First-principles data

The Sc_Hf-Si_Hf associate in ordered Hf0.5Zr0.5O2 [Pc] (polar orthorhombic phase, Hf and Zr in alternate (001) planes, charge -1, atom: Sc with 6 O at 2.06 to 2.23 Å, part of the defect) was studied in HSE06 ΔSCF on r2SCAN geometries (remark: such values missed their lab check, which had only other elements), where its core-level Sc 2p binding-energy shift (relative to Sc on Hf's site at charge -1) equals -0.13 eV.
Within PBEsol ΔSCF on r2SCAN geometries, the Ga_Al-Sc_Al associate in wurtzite aluminum nitride (charge 0, atom: Sc with 4 N at 2.04 to 2.07 Å, part of the defect) (remark: such values missed their lab check, which had only other elements) is found to have a core-level Sc 2p binding-energy shift (relative to Sc on Al's site at charge 0) of -0.03 eV.